First-principles data

| crystal | space group | method | result | expt. |
|---|---|---|---|---|
| La<sub>4</sub>Y<sub>4</sub>Sc | I4/mmm | DFT (r2SCAN) | lowest zone-centre optic mode frequency (negative when imaginary) 48.12 1/cm | - |
| Ti2CrCN2 | Immm | DFT (PBEsol) | lowest zone-centre optic mode frequency (negative when imaginary) 176.9 1/cm | - |
| Cu<sub>3</sub>Sn<sub>2</sub>Bi | P6<sub>3</sub>/mmc | DFT (PBEsol) | lowest zone-centre optic mode frequency (negative when imaginary) 40.62 1/cm | - |
| SrMgAuAg | R3m | PET-OMAD-S (machine-learned potential) | lowest zone-centre optic mode frequency (negative when imaginary) 76.79 1/cm | - |
| ZrRh<sub>8</sub>Sb<sub>2</sub> | Immm | DFT (PBEsol) | lowest zone-centre optic mode frequency (negative when imaginary) 83.69 1/cm | - |
| Mg<sub>2</sub>Zn<sub>3</sub>S<sub>4</sub>Se | Imm2 | MACE-MPA-0+D3(BJ) (machine-learned potential) | lowest zone-centre optic mode frequency (negative when imaginary) 46.35 1/cm | - |
| Hf<sub>4</sub>InGaN<sub>2</sub> | P-6m2 | DFT (PBEsol) | lowest zone-centre optic mode frequency (negative when imaginary) 54.39 1/cm | - |
| Mn<sub>2</sub>SSe<sub>2</sub> | R-3m | rVV10 | lowest zone-centre optic mode frequency (negative when imaginary) 61.60 1/cm | - |
| Zn2InAl2 | I4/mmm | BEEF-vdW | lowest zone-centre optic mode frequency (negative when imaginary) 64.32 1/cm | - |
| Mg<sub>7</sub>Pd<sub>2</sub>Ag | P3m1 | DFT (PBEsol) | lowest zone-centre optic mode frequency (negative when imaginary) 53.78 1/cm | - |
| SrCO3 | P21/m | DFT (PBEsol) | lowest zone-centre optic mode frequency (negative when imaginary) 79.25 1/cm; mean electronic dielectric constant ε<sub>∞</sub> 2.795; static refractive index n(0) averaged over directions 1.672 | SrCO3 (Pnma): refractive index = 1.61 (at 589 nm) |
| Zr<sub>4</sub>ZnSb | P4/mcc | DFT (PBEsol) | lowest zone-centre optic mode frequency (negative when imaginary) 68.81 1/cm | - |
| Sc3AsTe | P21/m | PET-OMat-S (machine-learned potential) | lowest zone-centre optic mode frequency (negative when imaginary) 69.45 1/cm | - |
| LaIrSb | P-62m | DFT (PBEsol) | lowest zone-centre optic mode frequency (negative when imaginary) 59.62 1/cm | - |
| La<sub>2</sub>AuGe | Fm-3m | PET-OMat-S (machine-learned potential) | lowest zone-centre optic mode frequency (negative when imaginary) 43.47 1/cm | - |
| Nb<sub>3</sub>V | Fm-3m | PET-MAD-S 1.6 (machine-learned potential) | lowest zone-centre optic mode frequency (negative when imaginary) 151.7 1/cm | - |